First-principles data

zinc-blende aluminum antimonide, chromium interstitial by HSE06 (remark: the guest may have taken a host atom's site) → r_min(Cr–Al), charge state q = -1 2.56 Å